When intermetallic RhPd [R-3m] is calculated with DFT (LDA), the resistivity times mean free path, ρλ (in the basal plane) is 3.940 10⁻¹⁶ Ω m² and the resistivity times mean free path, ρλ (along c) is 3.770 10⁻¹⁶ Ω m².

We ran DFT-PBEsol on F2IK [P63/mmc] (+3% (10-10) biaxial strain) and found that its lowest optical phonon at the zone centre (negative if imaginary) is -28.25 cm⁻¹.